Computed values

interstitial H in amorphous In-Ga-Zn-O with an In:Ga:Zn atomic ratio of 10:1:1, charge state q = -1, hydroxyl with r(O–In) = 2.08, 2.20, 2.58 Å and r(H···O) = 1.57 Å to the next O | r²SCAN (remark: a learned potential made the glass; this method's wavenumbers just missed their lab check) | harmonic O-H stretch wavenumber: 3102 cm-1 | O-H bond length: 0.990 Å | Bader charge of H: 0.62 e
Cu2O(100) slab with 5.6 bridge-bonded OH per nm² (native Cu oxide model), reaction HfCl4 → HfCl3* + Cl* at a full inhibitor layer of (dimethylamino)trimethylsilane (bound by SiMe3(NMe2) + H* → SiC3H9* + C2H7N; 2.8 per nm²), in-plane cell area 1.43 nm², pressure of the gas 10 Pa | transition-state theory on HSE06-D3(BJ)//r2SCAN+rVV10 (remark: not checked against measurements; a product has no bond to the surface, and might desorb; a surface atom is drawn up, over an unknown barrier; with estimated vibrations) | log10 of the reverse rate constant in s⁻¹ (250 °C): -6.8
diamond cubic Si (space group Fd-3m), substitutional Nb dopant, charge 0, spin 1/2, about D2d symmetry, nucleus: Nb with 4 Si at 2.51 to 2.52 Å, part of the defect and with the most spin | DD-PBE0 on HSE06 geometries (remark: not checked against measurements) | quadrupole coupling eQVzz/h of ⁹³Nb: -40.7 MHz
NH2 on Si-terminated tetragonal MoSi2(112) with 9.7 preadsorbed N atoms per nm², lateral cell area: 1.24 nm² | optB88-vdW//rev-vdW-DF2 (remark: the same calculation in rev-vdW-DF2 missed its lab check on clean surfaces; the surface itself rearranges; the layer has a lower arrangement that the search missed; may include a further rebuilding of the surface) | formation energy (against NH3(g) and H2(g)): -1.62 eV | change in adsorption energy from the clean surface (positive if weaker): -0.57 eV
wurtzite AlN with Ti on 2.08% of the cation sites and C on 2.08% of the anion sites, stress-free, one quasi-random Al47TiCN47 cell, single domain | GGA-PBEsol (remark: not checked against measurements) | piezoelectric constant e33: 1.62 C/m² | piezoelectric constant e31: -0.63 C/m² | piezoelectric constant e15: -0.32 C/m² | piezoelectric constant e31,f of a clamped film: -1.14 C/m²
(100) 180° DW in polar Pca21-phase Hf0.5Zr0.5O2, with the tetragonal pattern kept and the polar layers in register, cations ordered in planes that alternate along c | HSE06 on r2SCAN+rVV10 geometries (remark: not checked against measurements; the cell's two walls differ) | wall energy: 197.5 mJ/m² | barrier for the whole wall to move one step (with oxygen staying in its cation tetrahedron): 102.8 mJ/m²
a-HfO2 (6.7 OH/nm²), surface Hf atom (bonded to 6 O, and to O of the adsorbate; 3.7 Å below the adsorbate-free surface's top heavy atom) beside reacted HCHO (turned into CH3O2 (with OH from the slab, on Hf)), surface coverage 0.84 nm⁻² | HSE06 ΔSCF on r2SCAN+rVV10 geometries (remark: its lab check passed, but had no case like this; one small patch, and a learned potential made the glass; its calibration, in a metal, may not carry over; other products may be lower; less sure for a transition metal in a compound) | core-level Hf 4f7/2 binding energy (from the vacuum level of the adsorbate-free surface, calibrated to one measured line): 21.06 eV
splitting of the SiHF-Si bond by HF2⁻ at a (100)-type edge atom of a water-solvated ten-atom silicon cage with dangling bonds saturated by hydrogen, with 3 extra explicit water molecules and 1 M etchant, via an associative route | ωB97M-V/SMD//B3LYP-D4 (remark: this method missed its lab check) | electronic energy of the reactant complex relative to the separated reactants: -41.4 kJ/mol | electronic energy of the intermediate relative to the separated reactants (adduct): -53.1 kJ/mol | electronic energy of the second transition state relative to the separated reactants (Si-F forms, Si-Si breaks and 2 H transfers): -7.2 kJ/mol | electronic energy of the product complex relative to the separated reactants: -158.2 kJ/mol
clean (0001) facet of Ru, reaction RuO4 → RuO3* + O* at a full inhibitor layer of N,N-dimethylaniline (bound by PhNMe2 → C8H10N* + ½ H2; 1.9 per nm²), less one molecule per cell,, slab cell with a surface area of 1.57 nm² | r2SCAN+rVV10 (remark: an unconfirmed saddle) | Bader charge of the reacting O atom at the transition state: -0.96 e
a-SiO2 (4.1 OH/nm²), O atom (in a molecule with no bond to the surface; bonded to C and Hf; accepting an H bond from O) of intact adsorbed Hf(MeCp)2Me(OMe), surface coverage 0.69 nm⁻² | PBEsol ΔSCF on r2SCAN+rVV10 geometries (remark: not checked against measurements; one small patch, and a learned potential made the glass; the surface is metastable, as it has a lower form) | core-level O 1s binding-energy shift (relative to O bonded to C and Hf in gaseous Hf(MeCp)2Me(OMe)): 0.62 eV
InGaZnO4 in the amorphous phase, Zn atom (bonded to 4 O; 3.85 Å from the defect) at interstitial H (charge +1; as a hydroxyl; nearest metals Zn at 2.3 Å, Ga at 2.5 Å, Zn at 2.6 Å, Ga at 2.7 Å and Zn at 3.4 Å) | HSE06 on r2SCAN geometries (remark: such values missed their lab check; a learned potential made the glass) | quadrupole coupling C_Q of ⁶⁷Zn: 17.3 MHz
amorphous In-Ga-Zn oxide (In:Ga:Zn = 1:2:1), O atom (bonded to 4 In; 2.93 Å from the defect) at an O vacancy holding one H (charge -1; as H on metal; the missing O was bonded to 1 In, 2 Ga and 1 Zn; nearest metals Ga at 1.8 Å, In at 2.0 Å, In at 2.2 Å, Zn at 2.5 Å and In at 3.2 Å) | LAK on r2SCAN geometries (remark: such values missed their lab check; a learned potential made the glass; the structure isn't a minimum in HSE06; metals trap two of the electrons, and in HSE06 such forms are almost never as stable as charge +1) | quadrupole coupling C_Q of ¹⁷O: 2.21 MHz